MFM capacitor at 0 V (ferroelectric: tetragonal P4mm KNbO3 (001), both electrodes: Pt (001)), NbO2-terminated bottom, KO-terminated top, 16 cation monolayers, fcc Pt electrodes strained to match the film, abrupt single-domain supercell, polarization pointing toward the top electrode, plane 1 at the interface the polarization points away from / r2SCAN+rVV10 (remark: not checked against measurements) / density of states at the Fermi level in cation plane 1: 0.17 per eV per cation / density of states at the Fermi level in cation plane 2: 0.0054 per eV per cation / density of states at the Fermi level in cation plane 3: 0.0086 per eV per cation / density of states at the Fermi level in cation plane 4: 0.00014 per eV per cation / density of states at the Fermi level in cation plane 5: 0.00070 per eV per cation / density of states at the Fermi level in cation plane 6: 8.3e-06 per eV per cation
a shorted capacitor of tetragonal (P4mm) PbZr0.5Ti0.5O3 (001) between TiN(001) electrodes, 16 cation planes thick, ending in (Zr,Ti)O2 below and PbO above, ordered alloy, rock-salt TiN strained to fit the film, abrupt single-domain model, polarized toward the top interface, planes counted from the interface that the polarization points away from / r2SCAN+rVV10 (remark: not checked against measurements; the electrode is strained by up to 5.5%) / density of states at the Fermi level in cation plane 1: 0.047 per eV per cation / density of states at the Fermi level in cation plane 2: 0.0017 per eV per cation / density of states at the Fermi level in cation plane 3: 0.00055 per eV per cation / density of states at the Fermi level in cation plane 4: 7.1e-05 per eV per cation / density of states at the Fermi level in cation plane 5: 3e-05 per eV per cation / density of states at the Fermi level in cation plane 6: 5.7e-06 per eV per cation
metal–ferroelectric–metal stack (P4mm PbZr0.5Ti0.5O3 (001) film, VN (001) electrodes, short-circuited), 17 cation planes thick, ending in PbO, ordered alloy, rock-salt VN strained to fit the film, abrupt single-domain model, planes counted from the interface that the polarization points away from / r2SCAN+rVV10 (remark: not checked against measurements) / density of states at the Fermi level in cation plane 1: 0.069 per eV per cation / density of states at the Fermi level in cation plane 2: 0.11 per eV per cation / density of states at the Fermi level in cation plane 3: 0.0048 per eV per cation / density of states at the Fermi level in cation plane 4: 0.053 per eV per cation / density of states at the Fermi level in cation plane 5: 0.00059 per eV per cation / density of states at the Fermi level in cation plane 6: 0.0092 per eV per cation
a shorted capacitor of wurtzite Ga0.67Sc0.33N (0001) between Ti-ended TiC(111) electrodes, 8 cation planes thick, ordered alloy with zigzag chains of the rarer cation, rock-salt TiC strained to fit the film, single domain, planes counted from the interface that the polarization points away from / r2SCAN+rVV10 (remark: not checked against measurements; the electrode is strained by up to 6.3%; an interface reacted) / density of states at the Fermi level in cation plane 1: 0.13 per eV per cation / density of states at the Fermi level in cation plane 2: 0.038 per eV per cation / density of states at the Fermi level in cation plane 3: 0.0040 per eV per cation / density of states at the Fermi level in cation plane 4: 0.0013 per eV per cation / density of states at the Fermi level in cation plane 5: 0.00092 per eV per cation / density of states at the Fermi level in cation plane 6: 0.0056 per eV per cation